Computed values

Within rev-vdW-DF2 on r2SCAN+rVV10 geometries, one H2 molecule in amorphous-phase As$_{2}$Se$_{3}$ (in the limiting constriction of one cell, whose centre lies 2.31 Å from the nearest atom of the undistorted network, shortest contact 2.45 Å for H···Se) (remark: not checked against measurements; a learned potential made the glass; a lower path may be missing) is found to have an E$_{a}$ for permeation (highest transition state on the easiest route through the glass vs. the free gas) of 0.53 eV and an E$_{a}$ for diffusion (highest transition state on the easiest route through the glass vs. the most stable site) of 0.60 eV.
Within rev-vdW-DF2 on r2SCAN+rVV10 geometries, one H2O molecule in amorphous-phase La$_{2}$Si$_{2}$O$_{7}$ (remark: not checked against measurements; a learned potential made the glass; for the intact gas, which may also react with the glass; in some cells what the saddle joins is unconfirmed, or the barrier is only a lower bound for its path, or a lower path may be missing) is found to have an overall permeation barrier along the optimal minimum-energy path (MEP) through the glass, referenced to the isolated gas species (5-cell median) of 0.93 eV.
One NO molecule in amorphous SiO$_{2}$ (low density) (at one supercell's bottleneck, with a closest O–O contact of 3.07 Å and its centre 3.44 Å from the nearest atom of the empty host) was studied in PBE0-D3(BJ) on r2SCAN+rVV10 geometries (remark: not checked against measurements; the glass is a bond-switching model; the search can miss sites where the gas takes an electron or reacts; what the saddle joins is unconfirmed; the top is approximate, as no saddle converged), where its E$_{a}$ for permeation (highest transition state on the easiest route through the glass vs. the free gas) equals -0.18 eV and its E$_{a}$ for diffusion (highest transition state on the easiest route through the glass vs. the most stable site) equals 0.12 eV.
One Ne atom in amorphous Al3O3N (at one cell's bottleneck, in a ring of 5 Al, 1 N and 4 O atoms, centred 1.07 Å from the nearest atom of the undisturbed glass, closest contact Ne to Al 2.10 Å) was studied in r2SCAN+rVV10 (remark: not checked against measurements; a learned potential made the glass; bonds of the glass change), where its E$_{a}$ for permeation (highest transition state on the easiest route through the glass vs. the free gas) equals 3.03 eV, its E$_{a}$ for diffusion (highest transition state on the easiest route through the glass vs. the most stable site) equals 2.42 eV and its zero-point energy correction to the permeation barrier equals 0.04 eV.
Within rev-vdW-DF2 on r2SCAN+rVV10 geometries, one triplet O2 molecule in amorphous-phase Ta$_{2}$O$_{5}$ (at one cell's bottleneck, in a ring of 6 Ta and 6 O atoms, centred 1.72 Å from the nearest atom of the undisturbed glass, closest contact O to O 2.51 Å) (remark: not checked against measurements; a learned potential made the glass; the search can miss sites where the gas takes an electron or reacts) is found to have an E$_{a}$ for permeation (highest transition state on the easiest route through the glass vs. the free gas) of 0.91 eV and an E$_{a}$ for diffusion (highest transition state on the easiest route through the glass vs. the most stable site) of 0.93 eV.
One Cl2 molecule in OSG (SiCOH) with one methyl group per Si atom (modeled as Si$_{22}$C$_{22}$O$_{33}$H$_{66}$) (in the limiting constriction of one cell, whose centre lies 1.33 Å from the nearest atom of the undistorted network, shortest contact 2.53 Å for Cl···H) was studied in r2SCAN+rVV10 (remark: not checked against measurements; the glass is a bond-switching model; for the intact gas, which may also react with the glass; a lower path may be missing), where its E$_{a}$ for permeation (highest transition state on the easiest route through the glass vs. the free gas) equals 0.47 eV, its E$_{a}$ for diffusion (highest transition state on the easiest route through the glass vs. the most stable site) equals 0.91 eV and its zero-point energy correction to the permeation barrier equals 0.03 eV.
One CH4 molecule in amorphous-phase GeSe$_{2}$ was studied in r2SCAN on r2SCAN+rVV10 geometries (remark: not checked against measurements; a learned potential made the glass; in some cells the gas only turns or shifts at the saddle, or the barrier is only a lower bound for its path, or a lower path may be missing), where its overall permeation barrier along the optimal minimum-energy path (MEP) through the glass, referenced to the isolated gas species (5-cell median) equals 1.10 eV.
Within PBE0-D3(BJ) on r2SCAN+rVV10 geometries, one triplet O2 molecule in amorphous-phase Zr$_{2}$Al$_{2}$O$_{7}$ (at one cell's bottleneck, in a ring of 3 Al, 3 Zr and 6 O atoms, centred 0.66 Å from the nearest atom of the undisturbed glass, closest contact O to Zr 2.18 Å) (remark: not checked against measurements; a learned potential made the glass; bonds of the glass change; the search can miss sites where the gas takes an electron or reacts; for the intact gas, which may also react with the glass) is found to have an E$_{a}$ for permeation (highest transition state on the easiest route through the glass vs. the free gas) of 3.34 eV and an E$_{a}$ for diffusion (highest transition state on the easiest route through the glass vs. the most stable site) of 2.24 eV.
One NH3 molecule in amorphous SiOₓ with x = 1.5 (modelled as Si44O66) (at one cell's bottleneck, in a ring of 10 Si and 4 O atoms, centred 1.7 Å from the nearest atom of the undisturbed glass, closest contact H to O 1.98 Å) was studied in rev-vdW-DF2 on r2SCAN+rVV10 geometries (remark: not checked against measurements; the glass is a bond-switching model; for the intact gas, which may also react with the glass; a lower path may be missing), where its E$_{a}$ for permeation (highest transition state on the easiest route through the glass vs. the free gas) equals 0.68 eV and its E$_{a}$ for diffusion (highest transition state on the easiest route through the glass vs. the most stable site) equals 1.35 eV.
Within r2SCAN on r2SCAN+rVV10 geometries, one HF molecule in amorphous-phase GeO$_{2}$ (at one cell's bottleneck, in a ring of 11 Ge and 11 O atoms, centred 2.02 Å from the nearest atom of the undisturbed glass, closest contact H to O 1.41 Å) (remark: not checked against measurements; a learned potential made the glass) is found to have an E$_{a}$ for permeation (highest transition state on the easiest route through the glass vs. the free gas) of 0.37 eV and an E$_{a}$ for diffusion (highest transition state on the easiest route through the glass vs. the most stable site) of 0.84 eV.
Within r2SCAN+rVV10, one NO molecule in amorphous TiSi2O6 (at one cell's bottleneck, in a ring of 7 Si and 7 O atoms, centred 1.76 Å from the nearest atom of the undisturbed glass, closest contact N to O 2.48 Å) (remark: not checked against measurements; a learned potential made the glass; the search can miss sites where the gas takes an electron or reacts) is found to have an E$_{a}$ for permeation (highest transition state on the easiest route through the glass vs. the free gas) of 0.59 eV, an E$_{a}$ for diffusion (highest transition state on the easiest route through the glass vs. the most stable site) of 1.15 eV and a zero-point energy correction to the permeation barrier of 0.05 eV.
Within r2SCAN on r2SCAN+rVV10 geometries, one triplet O2 molecule in amorphous-phase SnO$_{2}$ (at one cell's bottleneck, in a ring of 6 Sn and 6 O atoms, centred 1.28 Å from the nearest atom of the undisturbed glass, closest contact O to O 2.15 Å) (remark: not checked against measurements; a learned potential made the glass; bonds of the glass change; the search can miss sites where the gas takes an electron or reacts; a lower path may be missing; the top is approximate, as no saddle converged) is found to have an E$_{a}$ for permeation (highest transition state on the easiest route through the glass vs. the free gas) of 4.47 eV and an E$_{a}$ for diffusion (highest transition state on the easiest route through the glass vs. the most stable site) of 2.44 eV.